Simulation summary

a-InGaZnO4, In atom (bonded to 4 O and 1 H; to 5 O without the defect; 2.00 Å from the defect) at an O vacancy holding one H (charge +1; as H on metal; the missing O was bonded to 2 In and 1 Ga; nearest metals Ga at 1.9 Å, In at 2.1 Å, In at 2.7 Å, In at 3.5 Å and In at 3.6 Å) | HSE06 on r2SCAN geometries (remark: such values missed their lab check, which had only other elements; a learned potential made the glass; the sign means little, as η is near 1) | ¹¹⁵In quadrupolar coupling constant C_Q -141 MHz